{"formula": "α-alumina", "sg": "R-3c", "case": "hafnium-for-aluminum substitution, charge state -1, free-carrier scattering neglected, defect concentration 1 × 10²⁰ cm⁻³, directionally averaged", "xc": "HSE06 (partly with r2SCAN force constants) + T-matrix and Boltzmann transport", "remark": "the same calculation in r2SCAN missed its lab check on dopants that give free carriers; the defect's scattering is probably a little low; may not be converged in the phonon mesh", "lattice thermal conductivity at 300 K (with only the defect's force-constant change) [W/(m K)]": 27.8}
{"formula": "4H-silicon carbide", "case": "aluminum-for-carbon substitution, Al_C(h) in 4H, charge state +3, 2 unpaired e⁻, off-center, interstitial–vacancy-pair-like, phonon scattering by free carriers omitted, N = 1×10^20 cm^-3, orientationally averaged", "xc": "r2SCAN + T-matrix and Boltzmann transport", "remark": "this method missed its lab check on dopants that give free carriers; leaves out scattering by the defect's spin or reorientation", "lattice thermal conductivity at 300 K (with only the defect's mass change) [W/(m K)]": 373}